r2SCAN predicts that orthorhombic CaScSi₂ [Amm2] has a quadrupole coupling size (Sc) of 4.90 MHz and a highest NQR line (Sc) of 1.01 MHz.

r2SCAN+rVV10 predicts that LaUO2I2 [P4mm] has a quadrupole coupling size (O) of 0.522 MHz and a highest NQR line (O) of 0.156 MHz.

r2SCAN predicts that tetragonal OPrSbZn [P4/nmm] has a quadrupole coupling size (Sb) of 42.5 MHz, a highest NQR line (Sb) of 12.7 MHz, a field gradient Vzz (O) of 0.115 ×10²¹ V/m², a field gradient's asymmetry (O) of 0.00, a quadrupole coupling size (O) of 0.071 MHz and a highest NQR line (O) of 0.021 MHz.

r2SCAN gives tetragonal Sc₂Zn₂Zr [P4/mbm] a quadrupole coupling size (Zr) of 34.8 MHz, a highest NQR line (Zr) of 10.4 MHz, a field gradient Vzz (Zn) of 6.73 ×10²¹ V/m², a field gradient's asymmetry (Zn) of 0.11, a quadrupole coupling size (Zn) of 19.9 MHz and a highest NQR line (Zn) of 5.94 MHz.

r2SCAN predicts that CaPtGe [P21/c] has a quadrupole coupling size (Ge) of 36.4 MHz and a highest NQR line (Ge) of 5.65 MHz.

r2SCAN predicts that Hf2MnAl3 [R-3m] has a quadrupole coupling size (Mn) of 7.50 MHz, a highest NQR line (Mn) of 2.22 MHz, a field gradient Vzz (Al) of -1.74 ×10²¹ V/m², a field gradient's asymmetry (Al) of 0.16, a quadrupole coupling size (Al) of 6.18 MHz and a highest NQR line (Al) of 1.84 MHz.

r2SCAN predicts that tetragonal GeLaORh [P4/nmm] has a quadrupole coupling size (O) of 0.365 MHz and a highest NQR line (O) of 0.109 MHz.

r2SCAN gives trigonal AgAsO₆Rh [P3̄1c] a quadrupole coupling size (As) of 19.7 MHz, a highest NQR line (As) of 9.83 MHz, a field gradient Vzz (O) of -10.4 ×10²¹ V/m², a field gradient's asymmetry (O) of 0.23, a quadrupole coupling size (O) of 6.41 MHz and a highest NQR line (O) of 1.90 MHz.

r2SCAN predicts that V3Sb2S6 [P63/mcm] has a quadrupole coupling size (V) of 5.23 MHz and a highest NQR line (V) of 1.09 MHz.

r2SCAN gives Zr4CoAl [P4/mcc] a quadrupole coupling size (Co) of 30.3 MHz, a highest NQR line (Co) of 6.50 MHz, a field gradient Vzz (Al) of 1.04 ×10²¹ V/m², a field gradient's asymmetry (Al) of 0.00, a quadrupole coupling size (Al) of 3.69 MHz and a highest NQR line (Al) of 1.11 MHz.

r2SCAN+rVV10 gives orthorhombic Ac₂CuRbS₄ [Cmcm] a quadrupole coupling size (Cu) of 4.53 MHz, a highest NQR line (Cu) of 2.35 MHz, a field gradient Vzz (Ac) of 3.11 ×10²¹ V/m² and a field gradient's asymmetry (Ac) of 0.18.

r2SCAN gives LaAuAsO [P4/nmm] a quadrupole coupling size (As) of 42.4 MHz, a highest NQR line (As) of 21.2 MHz, a field gradient Vzz (O) of 0.48 ×10²¹ V/m², a field gradient's asymmetry (O) of 0.00, a quadrupole coupling size (O) of 0.297 MHz and a highest NQR line (O) of 0.089 MHz.

r2SCAN predicts that tetragonal Ni₂P₂Sr [I4/mmm] has a quadrupole coupling size (Ni) of 5.73 MHz, a highest NQR line (Ni) of 2.87 MHz, a field gradient Vzz (P) of 1.82 ×10²¹ V/m² and a field gradient's asymmetry (P) of 0.00.

r2SCAN gives monoclinic AsNiSb [P2/m] a quadrupole coupling size (As) of 59.4 MHz and a highest NQR line (As) of 31.1 MHz.

r2SCAN predicts that hexagonal AlHfNi [P6̄2m] has a quadrupole coupling size (Al) of 3.15 MHz and a highest NQR line (Al) of 0.931 MHz.

r2SCAN predicts that orthorhombic Cu₂InZr₂ [Cmmm] has a quadrupole coupling size (Cu) of 21.6 MHz, a highest NQR line (Cu) of 11.5 MHz, a field gradient Vzz (In) of 10.4 ×10²¹ V/m², a field gradient's asymmetry (In) of 0.99, a quadrupole coupling size (In) of 195 MHz and a highest NQR line (In) of 29.7 MHz.